First-principles data

With PBE, we obtain for Pb4SSeTe2 in P2/m (+5.4% shear, axes [100] and [010]) a mean distance to the nearest neighbour of 3.070 Å, a shortest distance from Te to its first shell of neighbours of 3.202 Å and a longest distance from Te to its first shell of neighbours of 3.304 Å. With PBE+U, we obtain for NaMgMnF6 in C2/c a volume of 12.2 Å³ per atom.